First-principles data

Calculations on gaseous CF2Cl2 (name: dichlorodifluoromethane) with ωB97M-V//ωB97X-D3(BJ) yield an ionisation energy (vertical) of 12.11 eV and an AIE of 11.60 eV.
With B2GP-PLYP-D3(BJ)//ωB97X-D3(BJ), we obtain for gaseous MoCl2(OEt) (name: dichloro(ethoxo)molybdenum) (remark: not checked against measurements) an ionisation energy (vertical) of 8.36 eV, an AIE of 7.71 eV, a VEA of 0.90 eV, an EA_adiab of 1.60 eV and a vertical detachment energy (VDE) of the anion of 2.56 eV.